DFT results

formula, case, theory, remark, segregation energy from an interstitial site in bulk Mo (negative if bound) (most stable site) [eV]
sigma-9 (221)[1-10] symmetric tilt grain boundary in bcc Mo containing H, Γ = 1/0.89 atoms/nm², RPBE, the same calculation in r2SCAN missed its lab check, -0.84
N at the coincidence interface of Mo(110) with N-terminated TiN(111), "area per solute 0.98 nm², supercell with 14:13 surface cells, rotation angle 0.8°, in-plane strains in TiN of 0.2% and -2.7%", DFT-r2SCAN, "not checked against measurements; an idealized interface, with no sites tried inside the TiN", -1.87